transition state of the gas-phase oxidative addition MoHCp(CO)2 + CH3CH2I → MoH(C2H5)CpI(CO)2, on the singlet surface
functional: ωB97X-D3(BJ)
breaking carbon–iodine bond distance: 2.63 Å
MBO of the breaking C–I bond: 0.51
length of the forming Mo–C bond: 3.00 Å
Mo–C Mayer bond order (forming bond): 0.34
length of the forming Mo–I bond: 2.79 Å
Mo–I Mayer bond order (forming bond): 0.70